Simulation summary

With r²SCAN+rVV10, we obtain for a surface Si atom (bonded to 3 C, and to O of the adsorbate; level with the adsorbate-free surface's top heavy atom) beside intact adsorbed acetic acid on bare 4H-polytype SiC(11-20) (coverage 0.93 per nm²) (remark: at best metastable, as a reacted form is lower) a length of the shortest silicon–carbon bond of 1.81 Å, a longest Si–C bond length of 1.93 Å and a Si–O bond length to the adsorbate of 1.69 Å.